{"compound": "orthorhombic CdBaGeS4", "space_group": "#40", "method": "DFT (PBEsol)", "formation energy [eV atom⁻¹]": -1.0}
{"compound": "orthorhombic GdOBr", "space_group": "#59", "method": "r2SCAN+rVV10", "formation energy [eV atom⁻¹]": -3.1}
{"compound": "tetragonal InPd7Po2", "space_group": "#99", "method": "r2SCAN meta-GGA", "formation energy [eV atom⁻¹]": -0.3}
{"compound": "3R-MoS2", "space_group": "#160", "method": "r2SCAN+rVV10", "formation energy [eV atom⁻¹]": -1.0, "experiment": "MoS2 (molybdenite, C7, P63/mmc): formation enthalpy -276.1 kJ/mol (298.15 K)"}